Simulation summary

We ran HSE06 on the (11-20) surface of CaAu2AgZn2 in P-3m1 (8.9 Å film) (remark: doubtful) and found that its electronic density of states near the Fermi level (within about 0.2 eV) is 0.360 states/eV per atom.
We ran LDA on the (10-10) facet of Ti2Al in P-62m, #189 (13.0-Å-thick slab) and found that its electronic density of states near the Fermi level (within about 0.2 eV) is 0.847 states/eV per atom.
We ran PBEsol on the (111) facet of Mg2Sc6N in Fm-3m, #225 (15.7-Å-thick slab) and found that its electronic density of states near the Fermi level (within about 0.2 eV) is 1.357 states/eV per atom.
We ran SG4 on the (11-20) facet of Hf2ZnC in R-3m, #166 (4.9-Å-thick slab) and found that its electronic density of states near the Fermi level (within about 0.2 eV) is 0.967 states/eV per atom.
We ran r²SCAN on the (311) facet of L12 FePd3 (5.8-Å-thick slab) and found that its electronic density of states near the Fermi level (within about 0.2 eV) is 0.761 states/eV per atom and its maximum site-projected spin moment is 3.632 μB.
When the (100) facet of Hf2TiNbN4 in I-4m2, #119 (6.6-Å-thick slab) is calculated with r²SCAN, the electronic density of states near the Fermi level (within about 0.2 eV) is 0.404 states/eV per atom.
When the (100) facet of ZrNi5B2 in Immm, #71 (8.4-Å-thick slab) is calculated with vdW-DF3-opt2, the electronic density of states near the Fermi level (within about 0.2 eV) is 0.530 states/eV per atom.
When SrRuNiO6 in P312, #149 is calculated with PBEsol, the electronic density of states near the Fermi level (within about 0.2 eV) is 0.553 states/eV per atom, the spin polarisation in the vicinity of the Fermi level is 62.29 %, the shear modulus (VRH average) is 30.21 GPa, the aggregate Young's modulus Y (VRH) is 82.64 GPa, the elastic modulus C11 is 197.5 GPa and the elastic modulus C12 is 115.4 GPa.
We ran HSE06 on the (10-11) surface of AgCu2Sn4 in R-3m (3.7 Å film) (remark: doubtful) and found that its electronic density of states near the Fermi level (within about 0.2 eV) is 0.332 states/eV per atom.
When ordered W0.5Mo0.5C in Imm2, #44 is calculated with r²SCAN+rVV10, the electronic density of states near the Fermi level (within about 0.2 eV) is 0.167 states/eV per atom.
We ran HSE06+D3(BJ) on HfNbS2Te2 in P2/m, #10 and found that its electronic density of states near the Fermi level (within about 0.2 eV) is 0.445 states/eV per atom.
When BaMgCu2 in P63/mmc, #194 is calculated with HSE06, the electronic density of states near the Fermi level (within about 0.2 eV) is 0.503 states/eV per atom.
We ran PBEsol on SrCuSb in P63/mmc, #194 and found that its electronic density of states near the Fermi level (within about 0.2 eV) is 0.187 states/eV per atom.
When a (110) surface slab of ZrTiCoPd (~8 Å thick, indexed on the ordered crystal's axes, outermost Co replaced by Ir) is calculated with HSE06, the electronic density of states near the Fermi level (within about 0.2 eV) is 0.568 states/eV per atom.
We ran LDA on the (100) surface of Sr2Ti2As2OF2 in I4/mmm (4.0 Å film) and found that its electronic density of states near the Fermi level (within about 0.2 eV) is 0.513 states/eV per atom.
We ran r²SCAN+SOC on the (001) surface of Nb8Ir in Fmmm (13.7 Å film) and found that its electronic density of states near the Fermi level (within about 0.2 eV) is 0.903 states/eV per atom.
We ran r²SCAN on the (10-10) facet of PdNi5 in P-62m, #189 (15.1-Å-thick slab) and found that its electronic density of states near the Fermi level (within about 0.2 eV) is 1.473 states/eV per atom, its spin polarisation in the vicinity of the Fermi level is -80.98 % and its maximum site-projected spin moment is 0.935 μB.
When the (110) facet of Mg3Sc4Al in P4/mmm, #123 (9.9-Å-thick slab) is calculated with vdW-DF2, the electronic density of states near the Fermi level (within about 0.2 eV) is 1.402 states/eV per atom.
We ran SCAN+rVV10 on the (10-10) surface of Sc3Pt2 in P-3m1 (7.9 Å film) and found that its electronic density of states near the Fermi level (within about 0.2 eV) is 0.763 states/eV per atom.
When LaPdZn2Si in Imm2, #44 is calculated with r²SCAN, the electronic density of states near the Fermi level (within about 0.2 eV) is 0.469 states/eV per atom.
We ran PBEsol on the (010) facet of Ca3Ni2Ga3 in C2/m, #12 (10.2-Å-thick slab) (remark: doubtful) and found that its electronic density of states near the Fermi level (within about 0.2 eV) is 0.526 states/eV per atom.
We ran PBEsol on the (110) facet of Co4Ni in I4/m, #87 (3.9-Å-thick slab) and found that its electronic density of states near the Fermi level (within about 0.2 eV) is 1.277 states/eV per atom, its spin polarisation in the vicinity of the Fermi level is -74.78 % and its maximum site-projected spin moment is 1.918 μB.
We ran HSE06 on the (010) facet of PtCu2Al in C2/m, #12 (8.3-Å-thick slab) (remark: doubtful) and found that its electronic density of states near the Fermi level (within about 0.2 eV) is 0.278 states/eV per atom.
We ran HISS on the (100) facet of IrZn8 in I4/mmm, #139 (8.1-Å-thick slab) and found that its electronic density of states near the Fermi level (within about 0.2 eV) is 0.254 states/eV per atom.
When the (001) facet of TaNi6Cu5 in P2/m, #10 (12.2-Å-thick slab) is calculated with HSEsol, the electronic density of states near the Fermi level (within about 0.2 eV) is 0.333 states/eV per atom.
When the (110) facet of Ba2LuWO6 in Fm-3m, #225 (11.7-Å-thick slab) is calculated with HSE06, the electronic density of states near the Fermi level (within about 0.2 eV) is 0.328 states/eV per atom.
When the (010) facet of AgCu2AuSn2 in Cmcm, #63 (18.9-Å-thick slab) is calculated with PBEsol, the electronic density of states near the Fermi level (within about 0.2 eV) is 0.357 states/eV per atom.
We ran PBEsol on the (001) facet of FeCo2 in C2/m, #12 (7.9-Å-thick slab) and found that its electronic density of states near the Fermi level (within about 0.2 eV) is 1.060 states/eV per atom, its spin polarisation in the vicinity of the Fermi level is -66.43 % and its maximum site-projected spin moment is 2.644 μB.
We ran PBEsol on the (100) facet of SrCu2Si2 in I4/mmm, #139 (4.1-Å-thick slab) and found that its electronic density of states near the Fermi level (within about 0.2 eV) is 0.613 states/eV per atom.
When the (110) facet of V2Al3 in P4132, #213 (9.4-Å-thick slab) is calculated with PBEsol, the electronic density of states near the Fermi level (within about 0.2 eV) is 0.850 states/eV per atom.
We ran HSE06 on the (010) facet of La3Ru2Cu4 in C2/m, #12 (4.2-Å-thick slab) and found that its electronic density of states near the Fermi level (within about 0.2 eV) is 0.580 states/eV per atom.
We ran LDA on the (10-10) facet of Sc2Co3Si in P63/mmc, #194 (12.9-Å-thick slab) and found that its electronic density of states near the Fermi level (within about 0.2 eV) is 0.996 states/eV per atom.